Q: What does PBEsol0 give for Sr4Zn2N2AsP in Pm?
A: The computed direct band gap is 2.278 eV.

Task: estimate the TPSS result for rhombohedral GaAl3P3As in R3m.
Answer: computed direct band gap 1.395 eV